First-principles data

1. orthorhombic RbSr₂TaO₅ (Immm, No. 71), (010) face, 12.5 Å thick: HSE03+SOC ionization energy 5.6 eV
2. cubic Ti₃Pd (Pm3̄n, No. 223): optPBE-vdW N(E) within ~0.4 eV of E_F 1.390 states/eV per atom
3. Ta5Pt3 (Cmmm): LAK N(E) within ~0.4 eV of E_F 0.664 states/eV per atom
4. tetragonal RuRh₄Al₅ (P4/mmm, No. 123), (101) face, 5.8 Å thick: r2SCAN+SOC N(E) within ~0.2 eV of E_F 0.570 states/eV per atom
5. monoclinic Ca₂Ge₃O₈ (C2/m, No. 12): DFT-PBEsol Debye temperature from elastic wave velocities 533.6 K
6. LuSc3Ni2Ga2 (I4mm): DFT-r2SCAN N(E) within ~0.4 eV of E_F 0.554 states/eV per atom, mixing enthalpy with respect to P4/mmm Sc₂NiGa and P4/mmm Lu₂NiGa 3.550 meV atom⁻¹
7. RbKAuSb (P21/m), neutral Rb vacancy, 32-atom cell: DFT (LDA) (remark: doubtful: the moment doesn't fit the electron count, so bands are partly filled on this k-mesh) net spin magnetization integrated over the cell 0.745 μB, largest local spin magnetic moment μ_spin 0.046 μB
8. orthorhombic BaCdS₂ (Pnma, No. 62), (001) face, 13.8 Å thick: DFT (LDA) EA 3.8 eV
9. H6CdI2C2N2O2 (P-1), neutral I vacancy, 30-atom cell: HSE06+D3 computed maximum gap around the Fermi energy 1.642 eV, computed energy gap between occupied and unoccupied states 1.054 eV, net spin magnetization integrated over the cell 1 μB, largest local spin magnetic moment μ_spin 0.308 μB
10. Ag₄Cu₅, slab cut parallel to the (001) plane, approx. thickness: 12 Å, orientation: {531} (parent cubic basis), substitution: Pt for outermost Ag: optB88-vdW E_vac − E_F 5.1 eV
11. BiO2 (C2/c), (001) surface, 14.6 Å film: PBEsol+D3(BJ) (remark: doubtful: it includes the strain energy of another functional's geometry) surface energy γ 1.5 J m-2
12. Pd (Fm-3m), Ta substituting for Pd, 6.25% Ta: DFT-HSE06 N(E) within ~0.4 eV of E_F 0.883 states/eV per atom
13. orthorhombic ordered Mg₀.₂₅Zn₀.₇₅O (Pmc2₁, No. 26), N substituting for O (site 3 of 4), sublattice concentration 1/16: DFT-PBEsol (remark: doubtful: the moment doesn't fit the electron count, so bands are partly filled on this k-mesh) net spin magnetization integrated over the cell 0.875 μB, largest local spin magnetic moment μ_spin 0.366 μB
14. wurtzite ZnS (P6₃mc, No. 186), Rh substituting for Zn, sublattice concentration 1/18: HISS computed maximum gap around the Fermi energy 2.758 eV, computed energy gap between occupied and unoccupied states 2.758 eV, net spin magnetization integrated over the cell 3 μB, largest local spin magnetic moment μ_spin 2.015 μB; vs experiment: undoped ZnS (2H, P63mc): band gap = 3.91 eV (2 K, gap at Gamma)
15. hexagonal TiPd₂In (P6₃/mmc, No. 194), (101̄0) face, 11.4 Å thick: DFT-PBEsol surface energy γ 1.9 J m-2
16. orthorhombic Ti₂Si₃ (Fmmm, No. 69), Zr substituting for Ti (11-fold site), sublattice concentration 1/12: DFT-r2SCAN ΔE_sub -0.5 eV
17. monoclinic Au₈Cu₄Bi (C2/m, No. 12), neutral vacancy on the Au sublattice (site 2 of 4), 26 atoms per supercell: DFT-r2SCAN mean outward relaxation of the nearest neighbours around the defect -0.069 angstrom, largest displacement of a host atom 0.603 angstrom
18. tetragonal YRu₂GeSi (I4mm, No. 107), (100) face, 4.2 Å thick: DFT (LDA) E_vac − E_F 4.7 eV
19. InGe3 (I4/mmm): DFT-PBEsol (remark: doubtful: the cell and its end members may not have kept one structure) ΔE_mix vs. I4/mmm In and I4/mmm Ge 44.69 meV atom⁻¹
20. monoclinic Ti₃MoNi₄Si₄ (Pm, No. 6), neutral Ti-on-Ni antisite defect (site 1 of 4), 24-atom supercell, referenced to the pure elements: DFT-r2SCAN formation enthalpy 1.6 eV
21. monoclinic CuSO₄ (P2₁/m, No. 11), 2D sheet, layer count 2: r2SCAN+D3(BJ) (remark: not the ground state; doubtful) average electron effective mass 3.83 m₀
22. tetragonal YCo₂Ge₂ (I4/mmm, No. 139), (100) face, 3.9 Å thick: PET-OMat-S (machine-learned potential) surface energy γ 1.5 J m-2
23. tetragonal NiAuIn₄ (P4/mmm, No. 123), (101) face, 3.7 Å thick: AM05 E_vac − E_F 3.8 eV
24. monoclinic Cs₂TeO₂F₄ (C2/m, No. 12), N substituting for O, sublattice concentration 1/8: DFT-PBEsol net spin magnetization integrated over the cell 1 μB, largest local spin magnetic moment μ_spin 0.711 μB
25. tetragonal Yb₅Cu₂Cd (I4/mcm, No. 140), neutral Cd-on-Yb antisite defect (14-fold site), 32-atom supercell, referenced to the pure elements: N12 (remark: doubtful: it includes the strain energy of another functional's geometry) formation enthalpy -0.2 eV
26. orthorhombic MoReS₂Te₂ (Imm2, No. 44), (110) face, 5.0 Å thick: DFT (LDA) E_vac − E_F 4.9 eV
27. monoclinic SrYAgSe₃ (P2₁/m, No. 11), (010) face, 8.2 Å thick: TASK computed smallest valence-to-conduction band gap at the same k-point 2.860 eV
28. NbAuAl (P-6m2): DFT-HSE06 computed band gap 0.0 eV
29. rhombohedral PtTe (R3̄m, No. 166), As substituting for Te, sublattice concentration 1/14: rVV10 N(E) within ~0.4 eV of E_F 0.503 states/eV per atom
30. Fe₈N, slab cut parallel to the (101) plane, ca. 8 Å thick: DFT-HSE06 magnetic moment 2.6 μB/atom
31. orthorhombic ordered PbS₀.₇₅Te₀.₂₅ (Fmmm, No. 69): DFT-PBEsol V/N 28 Å³/atom
32. tetragonal ordered Mg₀.₅Zn₀.₅Sc (P4/mmm, No. 123): DFT-PBEsol C33 65.46 GPa, C44 63.66 GPa, Poisson's ratio (Voigt–Reuss–Hill average) 0.274, longitudinal wave speed c_L in a polycrystal 5.334 km/s, speed of sound (shear waves, polycrystal) 2.975 km/s, Debye temperature from elastic wave velocities 360.9 K